Calculated properties

Calculations on gaseous GeCl (name: chlorogermylidyne radical) with ωB97M-V//ωB97X-D3(BJ) yield a Ge 4p share of the orbital emptied by vertical ionization of 86 %, a Cl 3p share of the orbital emptied by vertical ionization of 10 %, a share of the orbital emptied by vertical ionization that lies outside the free atoms' occupied shells of 4 % and a root-mean-square radius of the orbital emptied by vertical ionization of 1.7 Å.